compound, functional, remark, result
amorphous SiO1.04N0.64, r2SCAN, a learned potential made the glass, static relative permittivity 5.99
amorphous Ge49Sb7Se31S13, r2SCAN+rVV10, a learned potential made the glass, mass density (ρ) 4.628 g/cc; Young's modulus of elasticity 33.4 GPa; average coordination number Z 3.07; bond length averaged over all bonds 2.468 angstrom; energy of formation from the elements -0.0967 eV atom⁻¹
amorphous La2O3-TiO2-ZrO2-Ta2O5 (molar ratio 44.4:37:14.8:3.7), r2SCAN+rVV10, a learned potential made the glass, mass density (ρ) 5.799 g/cc; Young's modulus of elasticity 86.3 GPa; mean cationic coordination number ⟨CN⟩ 6.48; bond length averaged over all bonds 2.319 angstrom; energy of formation from the elements -3.65 eV atom⁻¹
amorphous Te75Se15Sn10, r2SCAN+rVV10, a learned potential made the glass, mass density (ρ) 5.661 g/cc; Young's modulus of elasticity 19.7 GPa; average coordination number Z 2.43; bond length averaged over all bonds 2.809 angstrom; energy of formation from the elements 0.0286 eV atom⁻¹
amorphous Si0.7Al0.3O0.74N0.74, r2SCAN with HSE06's shift, a learned potential made the glass, theoretical optical band gap Eg from the Tauc plot 5.11 eV; refractive index (633 nm) 1.809
amorphous Nb2O5-Bi2O3 (molar ratio 62:38), r2SCAN+rVV10, a learned potential made the glass, mass density (ρ) 6.074 g/cc; Young's modulus of elasticity 64.1 GPa; mean cationic coordination number ⟨CN⟩ 5.80; bond length averaged over all bonds 2.123 angstrom; energy of formation from the elements -2.41 eV atom⁻¹
amorphous ZnO-Ga2O3-GeO2 (molar ratio 57.5:14.9:27.6), r2SCAN+rVV10, a learned potential made the glass, mass density (ρ) 5.060 g/cc; Young's modulus of elasticity 86.2 GPa; mean cationic coordination number ⟨CN⟩ 4.34; bond length averaged over all bonds 1.909 angstrom; energy of formation from the elements -1.74 eV atom⁻¹
amorphous HfO2-Al2O3 (molar ratio 86.4:13.6), r2SCAN+rVV10, a learned potential made the glass, mass density (ρ) 8.272 g/cc; Young's modulus of elasticity 149 GPa; mean cationic coordination number ⟨CN⟩ 6.01; bond length averaged over all bonds 2.055 angstrom; energy of formation from the elements -3.61 eV atom⁻¹